Simulation summary

| Crystal | Space group | Case | Theory | Remark | Result |
|---|---|---|---|---|---|
| clean monoclinic HfO2(-111) slab | - | Cl atom (in Cl5W; bonded to W; Cl-W 2.34 Å) of reacted WCl6 (split into Cl5W (on Hf and O) and Cl (on Hf)), coverage = 0.76/nm2 | r2SCAN+rVV10 | other products may be lower | height above the adsorbate-free surface's top heavy atom 4.2 Å |
| β-gallium(III) oxide | - | complex formed by indium incorporated on the gallium sublattice and sulfur incorporated on the oxygen sublattice, charge +1, spin 1/2, on the O site with 3 Ga at a mean 1.91 Å and the Ga site with 6 O at a mean 2.00 Å, about C1 symmetry, nucleus: O with 3 Ga at 1.88 to 2.06 Å and 1 In at 2.18 Å, 3.05 Å from the atom with the most spin | PBEsol on HSE06 geometries | this charge is never the stable one | isotropic ¹⁷O hyperfine coupling a -10.5 MHz; axial ¹⁷O hyperfine coupling b (A∥ = a + 2b) -5.16 MHz; quadrupole coupling eQVzz/h of ¹⁷O -2.12 MHz; net spin on the atom (in its Voronoi cell) 0.031 electrons |
| pristine Mo(110) | - | surface Mo atom (bonded to H and 10 Mo; level with the adsorbate-free surface's top heavy atom) beside intact adsorbed Hf(OtBu)4, coverage = 0.65/nm2 | r2SCAN+rVV10 | - | bond length Mo-H 2.13 Å; shortest bond length Mo-Mo 2.67 Å; longest bond length Mo-Mo 3.16 Å |
| MFM capacitor at 0 V (ferroelectric: Pca21 HfO2 (111), both electrodes: Pd (111)) | - | single-domain film of 6 cation layers, sharp interfaces, fcc Pd electrodes strained to the film lattice, P relative to cubic fluorite | r2SCAN+rVV10 | this method missed its lab check; includes any change in the interface's bonding | change in the electron barrier on polarization switching (pointing away from the electrode minus toward it) 0.17 eV; effective screening length 0.025 Å |
| bare rutile-phase SnO2(110) slab | - | reaction Sn(Me2amd)2* + H(Me2amd)(g) → Sn(Me2amd)3* + H* (on O) (Me2amd = N,N'-dimethylacetamidinate) at a top Sn atom (originally bonded to 5 O), lateral cell area of 1.29 nm² | rev-vdW-DF2//r2SCAN+rVV10 | not checked against measurements; a state may be metastable; sensitive to the slab's thickness | reaction energy of the ligand's uptake 0.07 eV |
| hydroxylated α-cristobalite SiO2(101) (single silanols, 4.9 OH/nm²) | - | band of the Si-O stretch of O bonded to Mo and Si (mixed with the Mo-O stretch of O bonded to Mo and Si; one mode per cell) at the reacting site after the step O-MoCl4* + H2O → O-MoCl3(OH)* + HCl (earlier: MoCl5 binds at O-H and loses Cl as HCl), lateral cell size 1.6 nm² | r2SCAN+rVV10 | such values missed their lab check in r2SCAN+rVV10; the product may have lower forms | harmonic wavenumber 977 cm-1; harmonic wavenumber with D in place of H 981 cm-1 |
| amorphous In-Ga-Zn-O (In:Ga:Zn = 5:1:6) | - | O atom (bonded to 2 In and 1 Zn; 3.95 Å from the defect) at interstitial H (charge -1; as H on metal; nearest metals Zn at 1.7 Å, In at 1.9 Å, Zn at 2.2 Å, Zn at 3.3 Å and Zn at 3.3 Å) | DFT (r2SCAN) | such values missed their lab check; a learned potential made the glass; usually not the lowest form at this charge | quadrupole coupling C_Q of ¹⁷O 3.18 MHz; field-gradient asymmetry η 0.42 |
| HfZrO4 (HZO) | Pc | tungsten incorporated on the hafnium sublattice, polar orthorhombic phase, Hf and Zr in alternate (001) planes, charge -1, spin 3/2, about C1 symmetry, nucleus: Hf with 7 O at 2.04 to 2.24 Å, 3.42 Å from the atom with the most spin | r2SCAN on HSE06 geometries | - | net spin on the atom (in its Voronoi cell) 0.007 electrons |
| Pt adatom on Zr(0001) | - | - | DFT (PBEsol) | the same calculation in r2SCAN+rVV10 missed its lab check on barriers | hopping diffusion barrier in the easiest direction 0.335 eV |
| amorphous In-Ga-Zn-O (In:Ga:Zn = 1:4:1) | - | O atom (neighbours Ga at 1.79 Å (which has 4 O), Ga at 1.84 Å (4 O), Ga at 1.93 Å (5 O); 2.23 Å from the defect) at an O vacancy (charge +2; the missing O was bonded to 3 Ga; nearest metals Ga at 2.4 Å, Ga at 2.7 Å, Ga at 2.9 Å, Ga at 3.3 Å and Ga at 3.5 Å), 1 eV smearing, energy calibration from the experimental ZnO peak position | r2SCAN with a full core hole | such values missed their lab check; a learned potential made the glass | onset of the O K-edge absorption (where the cross-section reaches 0.25 Mb) 533.15 eV; centroid of the O K-edge absorption (over 528 to 548 eV) 539.00 eV; peak energy of the O K-edge absorption (1st of 3 peaks) 535.0 eV; peak energy of the O K-edge absorption (2nd of 3 peaks) 536.6 eV; peak energy of the O K-edge absorption (3rd of 3 peaks) 541.1 eV |
| bare Al(111) | - | F atom (bonded to Mo; F-Mo 1.85 Å) of intact adsorbed MoF6, coverage 0.91 per nm² | PBEsol ΔSCF on r2SCAN+rVV10 geometries | its lab check passed, but had no case like this; at best metastable, as a reacted form is lower | core-level F 1s binding energy (from the Fermi level, calibrated to one measured line) 684.11 eV |
| amorphous In-Ga-Zn oxide (In:Ga:Zn = 10:1:1) | - | O atom (bonded to 4 In at 2.07 to 2.22 Å), defect-free, quenched sample 6 | HSE06 on r2SCAN geometries | such values missed their lab check; a learned potential made the glass | quadrupole coupling C_Q of ¹⁷O 2.74 MHz |
| Al3V (vanadium trialuminide) | I4/mmm | complex formed by oxygen at an interstitial site and a vanadium vacancy, TiAl3 prototype, Pearson symbol tI8 | DFT (PBEsol) | not checked against measurements | formation energy relative to that of O's most stable site (extreme Al-rich limit, where a native defect costs no energy) 0.00 eV; formation energy relative to that of O's most stable site (extreme V-rich limit, where a native defect costs no energy) 0.61 eV; formation energy relative to that of O's most stable site (chemical potentials midway between their two extremes) 0.00 eV |
| regular Si atom (as a self-trapping site) near the interface of amorphous SiO2 on amorphous InGaZnO4 (model 2) | - | at a depth of 5.5 Å in amorphous SiO2 from interface 1, 4-fold coordinated by O | TASK | one site in one model; shallow levels aren't counted | stable charge across the gap of amorphous InGaZnO4 0.00 e |
| Si(100)-(2×1), with one OH and one H on each dimer, and every OH on the same side of the row | - | reaction O-H* + AlMe2(OiPr) → O-AlMe(OiPr)* + CH4 (first ligand exchange), 1.18 nm² cell | transition-state theory on RPBE//r2SCAN+rVV10 | r2SCAN+rVV10 missed its lab check on barriers | log10 of the rate constant of crossing the barrier in s⁻¹ (from the adsorbed state, 100 °C) 5.9; log10 of the rate constant of crossing the barrier in s⁻¹ (from the adsorbed state, 200 °C) 7.3; log10 of the rate constant of crossing the barrier in s⁻¹ (from the adsorbed state, 300 °C) 8.2 |
| a-InZnO (In:Zn = 1:3) | - | Zn atom (bonded to 4 O; 3.50 Å from the defect) at an O vacancy holding one H (charge +1; as H on metal; the missing O was bonded to 4 Zn; nearest metals Zn at 1.9 Å, Zn at 2.0 Å, Zn at 2.0 Å, Zn at 3.0 Å and Zn at 3.5 Å) | DFT (r2SCAN) | such values missed their lab check; a learned potential made the glass | quadrupole coupling C_Q of ⁶⁷Zn -13.8 MHz; field-gradient asymmetry η 0.52 |
| single W adatom on monolayer h-BN under 3% of biaxial tension | - | - | transition-state theory on rev-vdW-DF2 | the same calculation in r2SCAN+rVV10 missed its lab check on barriers; the saddle is unconfirmed; assumes that the spin changes freely along the path; functionals disagree on its spin; the prefactor is assumed, and may be tenfold off | rate per path of hopping in the easiest direction (25 °C) 9.3e+10 s⁻¹; rate per path of hopping in the easiest direction (100 °C) 2.7e+11 s⁻¹ |
| GeSe (amorphous) | - | reaction Ge-Se + HCl → Ge-Cl + H-Se of one molecule with one Ge-Se bond, one bond selected for low ETS, r = 2.55 Å, CN(attacked Ge) = 2 Se, CN(leaving Se) = 2 Ge, θ(Ge–Se–Ge) = 107° | r2SCAN+rVV10 | barely checked against measurements; a learned potential made the glass; probably about 0.2 eV too low, to judge by coupled cluster on molecules; the attacked bond doesn't fully break | transition-state energy (relative to the free gas and the empty glass) 0.32 eV; activation barrier (from the molecule's lowest state beside the bond) 0.27 eV |
| amorphous In-Ga-Zn-O (In:Ga:Zn = 2:3:1) | - | O atom (of those within 4 Å) whose 1s level changes most at an O vacancy holding one H (charge +1) | HSE06 on r2SCAN geometries | such values missed their lab check; a learned potential made the glass; some sites include a lasting rearrangement of the glass | size of the quadrupole coupling C_Q of ¹⁷O (mean over 24 sites) 4.51 MHz; size of the quadrupole coupling C_Q of ¹⁷O (lowest of 24 sites) 1.73 MHz; size of the quadrupole coupling C_Q of ¹⁷O (highest of 24 sites) 6.86 MHz; scatter (1σ) of the size of the quadrupole coupling C_Q of ¹⁷O (over 24 sites) 1.53 MHz; size of the quadrupole coupling C_Q of ¹⁷O (mean over the 3 sites where it's bonded to 2 Ga and 1 Zn) 5.27 MHz; size of the quadrupole coupling C_Q of ¹⁷O (mean over the 3 sites where it's bonded to 2 In and 1 Ga) 5.50 MHz |
| 3C-silicon carbide | - | complex formed by aluminum incorporated on the silicon sublattice and aluminum incorporated on the silicon sublattice, 3C polytype, charge -1, spin 1/2, about C2v symmetry, nucleus: Al with 4 C at 1.96 to 2.01 Å, part of the defect, 2.01 Å from the atom with the most spin, mean of 2 alike | PBEsol on HSE06 geometries | - | quadrupole coupling eQVzz/h of ²⁷Al 6.85 MHz; net spin on the atom (in its Voronoi cell) 0.027 electrons |
| the second intermediate in the aqueous cleavage of the Si-O bond of Si(CH3)(OH)2-OSiH3 (a cluster model of a low-k organosilicate) by HF | - | 4 further explicit waters, etchant at 1 mol/L, associative path; at this point: adduct | ωB97M-V/SMD//B3LYP-D4 | - | Si-O Wiberg bond order (bond to the leaving group) 0.33; intrinsic atomic orbital charge on the central Si 1.84 e; intrinsic atomic orbital charge on the leaving O -0.86 e; Si-F Wiberg bond order (new bond) 0.52 |
| the gas-phase reaction Al(Me-amd)(C2H5)2 → Al(C2H5)2 + Me-amd | - | Me-amd: N,N'-dimethylacetamidinate | a collision-limit estimate on CCSD(T)//PBE0-D3(BJ) with Lindemann falloff | not checked against measurements; the program warned about an electronic state | log10 of an upper bound on the rate constant in s⁻¹ (300 °C, in 100 Pa of N2) -25.2 |
| wurtzite gallium(III) nitride | - | complex formed by manganese incorporated on the gallium sublattice and phosphorus incorporated on the nitrogen sublattice, charge 0, spin 2, about C3v symmetry, nucleus: Ga with 4 N at 1.92 to 1.96 Å, 3.25 Å from the atom with the most spin, mean of 6 alike | DD-PBE0 on HSE06 geometries | - | quadrupole coupling eQVzz/h of ⁶⁹Ga -7.47 MHz; net spin on the atom (in its Voronoi cell) 0.011 electrons |
| pristine Au(111) | - | ordered monolayer of the phosphonic acid C11H26NO3P (R-PO(OH)2 → RPO3H* + ½ H2, R = 11-aminoundecyl), surface density 3.43 molecules per nm², 1 in each cell | rev-vdW-DF2 | this kind of calculation missed its lab check; without the herringbone reconstruction | monolayer thickness (from the uncoated surface's top atom to the molecules', not counting H) 12.2 Å |